At the DFT-r2SCAN level, KCoRhSe3 (space group P21/m, monoclinic) shows a number of electrons in occupied 4p states per Se atom of 4.6 and a DOS-weighted average of E − E_VBM over occupied Se 4p states of -3.26 eV.

At the DFT-r2SCAN level, Rh4Sb (space group I4/m, tetragonal) shows a number of electrons in occupied 4d states per Rh atom of 8.3, a DOS-weighted average of E − EF over occupied Rh 4d states of -2.87 eV, a number of electrons in occupied 5s states per Sb atom of 1.4, a DOS-weighted average of E − EF over occupied Sb 5s states of -11.18 eV, a number of electrons in occupied 5p states per Sb atom of 3.1 and a DOS-weighted average of E − EF over occupied Sb 5p states of -5.26 eV.